formula & symmetry & system & functional & highest spin moment of any atom [Bohr magnetons] \\
\hline
CoBaNaH$_6$ & F$\bar{4}$3m & yttrium atom occupying a barium lattice site (YBa), 1 of 4 replaced & mTASK & 0.190 \\
RbK2TiCl6 & R-3 & - & DFT-LDA & 0.767 \\